First-principles data

Sn2GeSi (P3m1)
functional: DFT-LDA
softest optical mode frequency at q = 0 (negative if unstable): 34.14 1/cm

ScZrLa₂Ge₂ (Immm), at 8 GPa
functional: HSE06 hybrid DFT
softest optical mode frequency at q = 0 (negative if unstable): 73.98 1/cm

Mn3Ga (Fm-3m)
functional: r2SCAN meta-GGA
remark: not the ground state
softest optical mode frequency at q = 0 (negative if unstable): 162.8 1/cm

MgRbH₂F (P4/mmm), +2.25% uniaxial strain along [110]
functional: r2SCAN meta-GGA
softest optical mode frequency at q = 0 (negative if unstable): 148.4 1/cm
orientationally averaged electronic relative permittivity εr,∞: 2.853
mean long-wavelength refractive index: 1.689

GaCuPdIr (F4̄3m), +1% biaxial strain in the (001) plane
functional: HSE06 hybrid DFT
softest optical mode frequency at q = 0 (negative if unstable): 144.7 1/cm

Y₂H₂SeS₃ (Pm), +1.5% uniaxial strain along [010]
functional: HSE06+D3(BJ)
softest optical mode frequency at q = 0 (negative if unstable): 55.16 1/cm

RbKCd2P2 (P-3m1)
functional: BEEF-vdW
softest optical mode frequency at q = 0 (negative if unstable): 46.78 1/cm

SbAlPAs (P4̄m2)
functional: HSE06 hybrid DFT
softest optical mode frequency at q = 0 (negative if unstable): -106.0 1/cm

MgSrZn2O4 (I-42m)
functional: DFT (PBEsol)
softest optical mode frequency at q = 0 (negative if unstable): 120.0 1/cm
orientationally averaged electronic relative permittivity εr,∞: 4.442
mean long-wavelength refractive index: 2.108

AgIr₂In₃ (P4/mmm), on the lattice of Cd3Ir2Ag
functional: HSE06 hybrid DFT
softest optical mode frequency at q = 0 (negative if unstable): 64.26 1/cm

TlK₂AsBr₆ (R3), on the lattice of K2TlAsCl6
functional: r2SCAN meta-GGA
softest optical mode frequency at q = 0 (negative if unstable): 36.56 1/cm
orientationally averaged electronic relative permittivity εr,∞: 5.279
mean long-wavelength refractive index: 2.298

LiMoOsGa (F-43m), on the lattice of LiMoOsAl
functional: DFT (PBEsol)
softest optical mode frequency at q = 0 (negative if unstable): 181.1 1/cm

MoV₂O₈ (Cmm2), +2% biaxial strain in the (001) plane
functional: r2SCAN meta-GGA
softest optical mode frequency at q = 0 (negative if unstable): -205.4 1/cm
orientationally averaged electronic relative permittivity εr,∞: 6.071
mean long-wavelength refractive index: 2.464

HfCoCuSi2 (I-4m2), on the lattice of HfRhCuSi2
functional: DFT (PBEsol)
softest optical mode frequency at q = 0 (negative if unstable): 109.2 1/cm

NbBiBa₂O₆ (R3̄), -1% biaxial strain in the (0001) plane
functional: r2SCAN meta-GGA
softest optical mode frequency at q = 0 (negative if unstable): -41.84 1/cm
orientationally averaged electronic relative permittivity εr,∞: 5.452
mean long-wavelength refractive index: 2.335
ne − no: -0.011

CBrN (Pmmn), at 2 GPa
functional: r²SCAN+D3(BJ)
softest optical mode frequency at q = 0 (negative if unstable): 71.55 1/cm

CuBS2 (I-42d), +3% biaxial strain in the (110) plane
functional: r²SCAN+D3(BJ)
softest optical mode frequency at q = 0 (negative if unstable): 95.97 1/cm
orientationally averaged electronic relative permittivity εr,∞: 7.798
mean long-wavelength refractive index: 2.792

Ga4AsBi3 (P-43m)
functional: SevenNet-0 (machine-learned potential)
softest optical mode frequency at q = 0 (negative if unstable): 48.33 1/cm

ordered AlP₀.₂₅As₀.₇₅ (Amm2), at 4 GPa
functional: DFT (PBEsol)
softest optical mode frequency at q = 0 (negative if unstable): 63.87 1/cm
orientation-averaged phonon thermal conductivity at 300 K: 41.15 W/(m·K)
mean κ_lat of the monoisotopic crystal at T = 300 K: 41.15 W/(m·K)

Al₄GaInN₃P₃ (Cm), +1.5% uniaxial strain along [100]
functional: SevenNet-l3i5 (machine-learned potential)
softest optical mode frequency at q = 0 (negative if unstable): 77.57 1/cm

TlWOBr₄ (C2/m), +0.8% biaxial strain in the (100) plane
functional: r²SCAN+rVV10
softest optical mode frequency at q = 0 (negative if unstable): -72.03 1/cm

NbSrP₂O₈ (C2/m)
functional: PET-OMat-S (machine-learned potential)
softest optical mode frequency at q = 0 (negative if unstable): 13.89 1/cm

Cd₂Cs₂SSe₂ (C2/m)
functional: r2SCAN meta-GGA
softest optical mode frequency at q = 0 (negative if unstable): 30.66 1/cm
orientationally averaged electronic relative permittivity εr,∞: 4.644
mean long-wavelength refractive index: 2.155

NiAs-type NbS (P63/mmc), -2% uniaxial strain along [1-100]
functional: r2SCAN meta-GGA
softest optical mode frequency at q = 0 (negative if unstable): 139.6 1/cm

MoTiGeC₃ (P3m1)
functional: DFT (PBEsol)
softest optical mode frequency at q = 0 (negative if unstable): 60.66 1/cm

AgZnBa₂N (P4/mmm)
functional: SOGGA
softest optical mode frequency at q = 0 (negative if unstable): 31.02 1/cm

PbVO₂ (R3̄m), +2% uniaxial strain along [11-20]
functional: DFT (PBEsol)
softest optical mode frequency at q = 0 (negative if unstable): 32.60 1/cm

CdCaSi (P6₃/mmc)
functional: DFT (PBEsol)
softest optical mode frequency at q = 0 (negative if unstable): -107.3 1/cm

AgZnPO₄ (silver zinc phosphate) (I4̄), +0.8% biaxial strain in the (001) plane
functional: r²SCAN+D3(BJ)
softest optical mode frequency at q = 0 (negative if unstable): 77.78 1/cm
orientationally averaged electronic relative permittivity εr,∞: 2.916
mean long-wavelength refractive index: 1.708
ne − no: -0.018

Ge₂Sc₂S₂Te₃ (R3m)
functional: r²SCAN+rVV10
softest optical mode frequency at q = 0 (negative if unstable): 41.17 1/cm

AlPS₃Se (P1), +1.6% biaxial strain in the (001) plane, other dimensions held
functional: r2SCAN meta-GGA
softest optical mode frequency at q = 0 (negative if unstable): 79.69 1/cm
orientationally averaged electronic relative permittivity εr,∞: 4.850
mean long-wavelength refractive index: 2.202

Sn₃Ga₃Sr₂BaH₃ (R3)
functional: MACE-MPA-0 (machine-learned potential)
softest optical mode frequency at q = 0 (negative if unstable): 70.44 1/cm